compound	space group	theory	result
Li2Sr8B20O36(B2O5)(OH)2	P-1	r2SCAN shifted to the HSE06 gap	n (λ = 589 nm, E at 3° to b) 1.61; index of refraction at 589 nm approximately perpendicular to the bc-plane 1.65; index of refraction at 589 nm almost perpendicular to the ab-plane 1.66
intermetallic MoPt6Au	P4/mmm	r²SCAN	elastic stiffness constant C11 338 GPa; elastic stiffness constant C12 218 GPa; elastic stiffness constant C13 214 GPa; elastic stiffness constant C33 323 GPa; elastic stiffness constant C44 93.1 GPa; elastic stiffness constant C66 95.8 GPa
intermetallic Co5Ga4Al	P4/mmm	r²SCAN	total magnetic moment per atom 0.00 Bohr magnetons per atom
LaCuSn2	Cmcm	r²SCAN	formation energy -0.60 eV per atom
intermetallic BaIn4Sn3	P4/mmm	r²SCAN	principal component of the electric field gradient at the barium site -3.42 ×10²¹ V/m²; EFG asymmetry parameter η at the Ba site 0.00; abs(CQ) for Ba 19.5 MHz; highest ν_NQR(Ba) 9.76 MHz; principal component of the electric field gradient at the indium site -8.66 ×10²¹ V/m²; EFG asymmetry parameter η at the In site 0.56
gallium niobium sulfide (Ga2Nb3S6)	R32	r2SCAN+rVV10	Ga 4s partial density of states at the Fermi level per eV per Ga atom 0.030; Ga 4p partial density of states at the Fermi level per eV per Ga atom 0.046; Nb 4d partial density of states at the Fermi level per eV per Nb atom 0.71; S 3p partial density of states at the Fermi level per eV per S atom 0.072
potassium lithium manganese chloride (K3LiMn2Cl9)	P-3m1	r2SCAN+U	average QTAIM charge of K 0.89 e; average QTAIM charge of Li 0.91 e; average QTAIM charge of Mn 1.54 e; average QTAIM charge of Cl -0.74 e
barium palladium indium germanide (BaPdInGe2)	I4mm	r²SCAN	cell volume per atom 23.7 Å³ per atom
manganese iron telluride (Mn3FeTe6)	R3	r²SCAN	resistivity–mean free path product along the worst axis 49.4 ×10⁻¹⁶ Ω m²; current spin polarisation P 76 %
Ca2ScInO	P4/mmm	r²SCAN	principal component of the electric field gradient at the oxygen site 2.49 ×10²¹ V/m²; EFG asymmetry parameter η at the O site 0.00; abs(CQ) for O 1.54 MHz; highest ν_NQR(O) 0.462 MHz
C16H12BrN3S	P-1	r2SCAN+rVV10	principal component of the electric field gradient at the sulfur site 20.1 ×10²¹ V/m²; EFG asymmetry parameter η at the S site 0.09; abs(CQ) for S 33.7 MHz; highest ν_NQR(S) 16.9 MHz; principal component of the electric field gradient at the bromine site 74.0 ×10²¹ V/m²; EFG asymmetry parameter η at the Br site 0.12
yttrium platinum silicide (YPtSi3)	I4mm	r²SCAN	Y 4d orbital occupancy per atom 2.1; barycentre of the filled part of the Y 4d band referenced to the Fermi energy -3.58 eV; Pt 5d orbital occupancy per atom 8.9; barycentre of the filled part of the Pt 5d band referenced to the Fermi energy -5.26 eV; Si 3p orbital occupancy per atom 2.8; barycentre of the filled part of the Si 3p band referenced to the Fermi energy -4.71 eV
intermetallic CaLa3Y3	P-1	r²SCAN	shear modulus μ 17.3 GPa; Young's modulus 43.0 GPa; Poisson's ratio 0.24; calculated density 4.66 g/cm^3; bulk modulus −V(∂P/∂V) 28.0 GPa; universal anisotropy index (5G_V/GR + KV/KR − 6) 0.17
C14H11NO2	P-1	r2SCAN+rVV10	me* 9.00 m_e
C32H22As2N4O2	P-1	r2SCAN+rVV10	cell volume per atom 10.1 Å³ per atom
Cu2InS3	Fdd2	HSE06	calculated Eg^SOC 0.00 eV
copper platinum rhodium oxide (CuPt2RhO6)	Cmmm	r2SCAN+U	O 2p orbital occupancy per atom 4.9; barycentre of the filled part of the O 2p band referenced to the Fermi energy -5.15 eV
sodium copper arsenide (Na5CuAs2)	P63/mmc	r²SCAN	mn* parallel to the (001) plane 0.24 m_e; electron effective mass along c 0.17 m_e
VFe2Pd	P4/mmm	r²SCAN	ωp 4.35 eV; Fermi-surface rms average of vF 4.15 ×10⁵ m/s; λ × ρ0 11.9 ×10⁻¹⁶ Ω m²; ωp,min 4.29 eV; maximum plasma frequency 4.38 eV; electrical resistivity times electron mean free path (ρ·λ) for transport along the best axis 11.6 ×10⁻¹⁶ Ω m²
Sc(OH)I2·5H2O	P-1	r2SCAN+rVV10	I 5p orbital occupancy per atom 5.6; normalized first moment of the occupied I 5p projected density of states about the VBM -0.89 eV
Tl2CdBr2F2	I4/mmm	r2SCAN+rVV10	Br 4p orbital occupancy per atom 5.4; normalized first moment of the occupied Br 4p projected density of states about the VBM -1.72 eV; F 2p orbital occupancy per atom 5.7; normalized first moment of the occupied F 2p projected density of states about the VBM -3.49 eV
CsUBr6 (cesium hexabromouranate(V))	R-3m	r2SCAN+U	me* 5.10 m_e
nickel aluminum arsenide (Ni4AlAs3)	P-6m2	r²SCAN	Ni 3d orbital occupancy per atom 8.8; barycentre of the filled part of the Ni 3d band referenced to the Fermi energy -2.39 eV; Al 3p orbital occupancy per atom 2.1; As 4s orbital occupancy per atom 1.7; barycentre of the filled part of the As 4s band referenced to the Fermi energy -11.68 eV; As 4p orbital occupancy per atom 3.6
Hg2SeIBr	C2/m	r2SCAN+rVV10	cell volume per atom 32.6 Å³ per atom
copper palladium telluride (CuPd2Te2)	Ibam	r²SCAN	Cu 3d partial density of states at the Fermi level per eV per Cu atom 0.17; Pd 4d partial density of states at the Fermi level per eV per Pd atom 0.48; Te 5s partial density of states at the Fermi level per eV per Te atom 0.032; Te 5p partial density of states at the Fermi level per eV per Te atom 0.71
Ta2RuRh	I4/mmm	r²SCAN	volume-normalized absorption cross section of a small nanosphere in water (400–700 nm) 8.8 μm²/μm³; volume-normalized absorption cross section of a small nanosphere in water (700–1350 nm) 6.5 μm²/μm³
rubidium thallium chloride (RbTl5Cl6)	C2/m	r2SCAN+rVV10	conduction-band density-of-states effective mass 0.90 m_e; CB effective density of states at room temperature 2.1e+19 cm⁻³; CB1–CB2 separation 0.68 eV; mh 0.81 m_e; DOS effective mass m*_DOS (holes) 1.6 m_e; effective density of states in the valence band at room temperature 5e+19 cm⁻³
Rb2LiSbCl6	Fm-3m	r2SCAN+rVV10	valence-band separation Ev1 − Ev2 1.23 eV
intermetallic LaYMgZn	P4mm	r²SCAN	average QTAIM charge of La 0.87 e; average QTAIM charge of Y 1.24 e; average QTAIM charge of Mg -0.52 e; average QTAIM charge of Zn -1.59 e
RhSbS	Pca21	r²SCAN	cell volume per atom 18.6 Å³ per atom
SrNiSb	P63/mmc	r2SCAN+rVV10	real part of the relative permittivity at 633 nm 1.8; imaginary permittivity ε″ at 633 nm 8.2
intermetallic LaCu5In7	Imm2	r²SCAN	formation energy -0.17 eV per atom